Simulation summary

Task: estimate the HSE06 result for tetragonal K2 Na1 O8 V1 (I-42m) (remark: doubtful: it includes the strain energy of another functional's geometry).
Answer: mixing enthalpy with respect to I-42m K3VO8 and I-42m Na3VO8 29.28 meV/atom